DFT results

Task: estimate the PET-OMAD-S (machine-learned potential) result for a neutral vacancy on the N sublattice (site 2 of 6) in orthorhombic NbTi₃Zr₂N₆ in #25 (48-atom cell, from the pure elements).
Answer: defect formation energy 2.1 eV

Task: estimate the LDA result for the (110) surface of Ru4IrNiAl4 in P4mm (6.2 Å film).
Answer: D(E) averaged from about 0.2 eV below to about 0.2 eV above E_F 1.139 states/eV per atom